DFT results

| crystal | system | method | remark | unpaired spin population on the CH group from Hirshfeld analysis | Hirshfeld N_α − N_β for the O atom |
|---|---|---|---|---|---|
| gaseous Hacnac⁻ | doublet, anion of: 4-methylamino-3-penten-2-one | ωB97X-D3(BJ) | more diffuse functions might bind the anion more; the ion is at best metastable | 0.00 | 0.17 |
| gaseous EtCHO⁺ | doublet, cation of: propanal | ωB97X-D3(BJ) | - | 0.18 | 0.66 |